Simulation summary

| Compound | Space group | Case | Functional | Result |
|---|---|---|---|---|
| Fe7B3 | P63mc | - | OFR2 | electronic density of states near the Fermi level (within about 0.4 eV) 0.679 states/eV per atom; spin polarisation in the vicinity of the Fermi level -35.53 %; largest atomic spin magnetic moment 2.277 Bohr magnetons |
| (010) Al4Cu3Ag2Ti surface | Cm | 4.1 Å film | HSE06 | electronic density of states near the Fermi level (within about 0.2 eV) 0.417 states/eV per atom |